DFT results

amorphous In-Ga-Zn-O (In:Ga:Zn = 3:1:1), 14 Zn atoms, defect-free quenched configuration #7; HSE06 on r2SCAN geometries (remark: such values missed their lab check; a learned potential made the glass); mean size of the quadrupole coupling C_Q of ⁶⁷Zn (over all): 23.0 MHz; mean size of the quadrupole coupling C_Q of ⁶⁷Zn (over the 11 bonded to 4 O): 22.9 MHz; mean size of the quadrupole coupling C_Q of ⁶⁷Zn (over the 3 bonded to 5 O): 23.3 MHz
amorphous In-Zn mixed oxide with a molar In-to-Zn ratio of 2:1, 24 Zn atoms, defect-free quenched configuration #5; r²SCAN (remark: such values missed their lab check; a learned potential made the glass); mean size of the quadrupole coupling C_Q of ⁶⁷Zn (over all): 21.7 MHz; mean size of the quadrupole coupling C_Q of ⁶⁷Zn (over the 17 bonded to 4 O): 22.8 MHz; mean size of the quadrupole coupling C_Q of ⁶⁷Zn (over the 7 bonded to 5 O): 18.9 MHz
amorphous In-Ga-Zn oxide (In:Ga:Zn = 5:1:3), 24 Zn atoms, defect-free, quenched sample 6; r²SCAN (remark: such values missed their lab check; a learned potential made the glass); mean size of the quadrupole coupling C_Q of ⁶⁷Zn (over all): 19.6 MHz; mean size of the quadrupole coupling C_Q of ⁶⁷Zn (over the 16 bonded to 4 O): 22.2 MHz; mean size of the quadrupole coupling C_Q of ⁶⁷Zn (over the 8 bonded to 5 O): 14.5 MHz
amorphous In-Ga-Zn oxide (In:Ga:Zn = 1:3:2), 24 Zn atoms, defect-free, quenched sample 6; HSE06 on r2SCAN geometries (remark: such values missed their lab check; a learned potential made the glass); mean size of the quadrupole coupling C_Q of ⁶⁷Zn (over all): 22.7 MHz; mean size of the quadrupole coupling C_Q of ⁶⁷Zn (over the 15 bonded to 4 O): 24.3 MHz; mean size of the quadrupole coupling C_Q of ⁶⁷Zn (over the 9 bonded to 5 O): 20.2 MHz
amorphous Ga-Zn oxide (Ga:Zn = 5:1), 12 Zn atoms, defect-free, quenched sample 7; r²SCAN (remark: such values missed their lab check; a learned potential made the glass); mean size of the quadrupole coupling C_Q of ⁶⁷Zn (over all): 22.9 MHz; mean size of the quadrupole coupling C_Q of ⁶⁷Zn (over the 8 bonded to 4 O): 21.5 MHz; mean size of the quadrupole coupling C_Q of ⁶⁷Zn (over the 4 bonded to 5 O): 25.7 MHz
amorphous In-Ga-Zn-O (In:Ga:Zn = 10:1:1), no defects introduced; LAK on r2SCAN geometries (remark: such values missed their lab check; a learned potential made the glass); mean size of the quadrupole coupling C_Q of ⁶⁷Zn (highest of 7 quenched samples): 27.9 MHz; scatter (1σ) of the mean size of the quadrupole coupling C_Q of ⁶⁷Zn (over 7 quenched samples): 4.2 MHz; mean size of the quadrupole coupling C_Q of ⁷¹Ga (mean over 7 quenched samples): 14.7 MHz; mean size of the quadrupole coupling C_Q of ⁷¹Ga (lowest of 7 quenched samples): 11.9 MHz; mean size of the quadrupole coupling C_Q of ⁷¹Ga (highest of 7 quenched samples): 17.0 MHz; scatter (1σ) of the mean size of the quadrupole coupling C_Q of ⁷¹Ga (over 7 quenched samples): 2.0 MHz